Calculated properties

[revPBE+D3(BJ)] (11-20) SnLi2N2 surface (P-3m1), thickness t = 4.9 Å: valence band maximum below the vacuum level = 4.1 eV
[DFT (PBEsol)] InB3P2Sb2 (Pm): near-Fermi-level density of states (DOS, window half-width ≈ 0.4 eV) = 0.280 states/eV per atom
[optB88-vdW] SnSiGe2 (R3m): near-Fermi-level density of states (DOS, window half-width ≈ 0.2 eV) = 0.043 states/eV per atom
[MACE-MPA-0 (machine-learned potential)] NaLiTaNbO6 (R3): Voigt–Reuss–Hill shear modulus = 56.48 GPa, Hill Young's modulus E_H = 142.2 GPa, stiffness matrix element C11 = 182.2 GPa, stiffness matrix element C12 = 49.22 GPa, stiffness matrix element C13 = 56.73 GPa, stiffness matrix element C33 = 195.1 GPa
[DFT (PBEsol)] (11-20) CdSiCTe surface (P3m1), thickness t = 3.9 Å: E_surf = 0.4 J/m^2
[SCAN] PdPt3Ge2Si2 (Pm), aluminum replacing germanium (AlGe) (next to 2 Ge, 2 Pd and 4 Pt), with 12.5% aluminum: near-Fermi-level density of states (DOS, window half-width ≈ 0.4 eV) = 0.251 states/eV per atom
[DFT (r2SCAN)] (001) thorium digermanide surface (Cmcm), thickness t = 6.0 Å: mean distance to the closest neighbouring atom = 2.700 Å, slab thickness d between the centres of the outermost atoms = 4.184 Å, smallest interatomic separation = 2.478 Å
[PBEsol0] Ga5As3Sb2 (Cm), neutral Sb-on-As antisite (site 1 of 3), 30-atom cell: calculated largest spacing between adjacent energy levels near the Fermi level = 1.841 eV, calculated gap between the highest occupied and lowest unoccupied levels = 1.841 eV [lab value: GaAs0.6Sb0.4 (alloy, F-43m): band gap = 0.95 eV (298 K, E0 transition; flash-evaporated films and bulk samples, optical measurement)]